Simulation summary

At the PBEsol level, a neutral O vacancy (site 4 of 8) in MgAl$_{10}$O$_{16}$ in R3m (27-atom simulation cell, with respect to the elemental phases) shows a formation enthalpy of 6.6 eV.
At the PET-OMat-S (machine-learned potential) level, the (11-20) surface of BaPt3 in R-3m (9.1 Å film) shows a surface energy of 1.1 J/m^2.
According to HSE06+D3(BJ), the neutral Cu interstitial in paraelectric antimony sulfoiodide (24-atom simulation cell, with respect to the elemental phases) (remark: doubtful: it includes the strain energy of another functional's geometry) has a formation enthalpy of 1.3 eV.
According to PBEsol, the (100) surface of Ag$_{2}$CuInS$_{4}$ in I-4 (thickness t = 5.6 Å) has a valence band maximum below the vacuum level of 5.4 eV.
According to MACE-MPA-0 (machine-learned potential), an O dopant on a N site in GaAlNP in Pmc2$_{1}$ (1 of 8 replaced) has a substitutional energy of -2.7 eV.
At the PBEsol level, VPt3Zn2 in P4/mmm shows a bulk modulus B of 218 GPa.
According to PET-MAD-S 1.6 (machine-learned potential), a Se dopant on a Te site (next to 3 Mo) in WMoTe$_{4}$ in P-6m2 (1 of 16 replaced) (remark: doubtful: it includes the strain energy of another functional's geometry) has a substitutional energy of -0.6 eV.
At the optB86b-vdW level, Hf$_{4}$TaSe$_{10}$ in P-1 shows an average DOS within approximately ±0.4 eV of the Fermi level of 0.282 states/eV per atom.
At the HSE03 level, a Hf dopant on a Mo site in V$_{2}$MoCr in Fm-3m (1 of 8 replaced) shows an average DOS within approximately ±0.4 eV of the Fermi level of 0.866 states/eV per atom.
According to r²SCAN, tetragonal Ag2FeCuAs2O8 in #81 has a cell volume per atom of 14 Å^3/atom.
At the WC level, K$_{2}$Zn$_{2}$ScInCl$_{12}$ in C2 (remark: doubtful: it includes the strain energy of another functional's geometry) shows a formation energy from the elements of -1.7 eV atom⁻¹.
According to SevenNet-0 (machine-learned potential), a neutral Fe vacancy (next to 3 Fe and 7 Ga) in ZrFe$_{5}$Ga$_{7}$ in Cm (26-atom simulation cell, with respect to the elemental phases) has a formation enthalpy of 0.9 eV.
According to DSH, a N dopant on a S site (site 4 of 4) in RbSbS$_{2}$ in P-1 (1 of 16 replaced) has a calculated E$_{gap}$ (HOMO-LUMO) of 2.157 eV, a total magnetization of the cell of 1 μB and a maximum site-projected spin moment of 0.568 μB.
At the r²SCAN level, the (101) surface of MgLa$_{4}$Cu in P4/mmm (thickness t = 10.6 Å) shows a workfunction of 2.8 eV.
At the HISS level, the (001) surface of YPt$_{4}$Ge in Pmma (thickness t = 20.5 Å) shows an average DOS within approximately ±0.2 eV of the Fermi level of 0.246 states/eV per atom.
According to PBEsol+DMFT, BaRh$_{2}$P$_{2}$ in I4/mmm has a maximum dynamically screened moment of a d shell in the paramagnetic state of 0.079 μB and a largest instantaneous d-electron local moment of 1.206 μB.
At the r²SCAN+D3(BJ) level, As4Te3S3 in Cm shows a mean interatomic distance between tellurium and its 3 nearest neighbouring atoms of 2.770 Å and a mean interatomic distance between sulfur and its 3 nearest neighbouring atoms of 2.574 Å.
At the HSE06 level, Ni$_{2}$AgIn$_{3}$ in Cmmm shows an average DOS within approximately ±0.4 eV of the Fermi level of 0.329 states/eV per atom.
At the HSE06 level, MgZrZn$_{2}$ in Fm-3m shows an average DOS within approximately ±0.2 eV of the Fermi level of 0.282 states/eV per atom and an average Fermi velocity of 6.266 10⁵ m/s.
At the HSE06 level, Cu3NiAl4 in P4/mmm shows a calculated E$_{g}$ of 0.0 eV.
According to PBEsol, a neutral H vacancy in Na$_{3}$TeH in Pm-3m (40-atom simulation cell) has a total magnetization of the cell of 1 μB and a maximum site-projected spin moment of 0.018 μB.
At the HSE06 level, Y$_{6}$Pd$_{4}$MgGa in I4/mmm shows a bulk modulus B of 71 GPa.
According to MACE-MPA-0 (machine-learned potential), TaNbW$_{4}$ in P-3m1 has a bulk modulus B of 325 GPa.
According to PBEsol, a neutral F vacancy (3-fold site) in K$_{3}$SiF$_{7}$ in P4/mbm (44-atom simulation cell) has a total magnetization of the cell of 1 μB and a maximum site-projected spin moment of 0.231 μB.
At the PET-OMat-S (machine-learned potential) level, the (10-10) surface of Zr$_{6}$CuTe$_{2}$ in P-62m (thickness t = 6.6 Å) shows a surface energy of 1.1 J/m^2.
At the PBEsol level, a two-dimensional (2D) nanosheet of Hf$_{2}$PtSe$_{3}$Te$_{3}$ (remark: doubtful) shows a valence band maximum below the vacuum level of 4.7 eV.
According to PBEsol, the (100) surface of MgZr$_{3}$N$_{4}$ in I4/mmm (thickness t = 6.8 Å) has a calculated E$_{g}$ of 0.0 eV.
According to r²SCAN+rVV10, Se substituting for S (site 3 of 3) in La3TiAlS7 in P63 (1 in 14) (remark: doubtful: it includes the strain energy of another functional's geometry) has a substitutional energy of 0.4 eV.
According to rVV10, a two-dimensional (2D) nanosheet of CdAt$_{2}$ in R-3m (1-layer slab) has an EA of 4.1 eV.
At the HISS level, the (11-20) surface of NaScS$_{2}$ in R-3m (thickness t = 7.4 Å) shows a calculated minimum direct band gap of 3.656 eV.
According to HSE06, the (110) surface of Hg$_{2}$SSe in I-42d (thickness t = 12.7 Å) has a valence band maximum below the vacuum level of 5.9 eV.
At the HSE06 level, Ta8Ru in I4/mmm shows a calculated E$_{g}$ of 0.0 eV.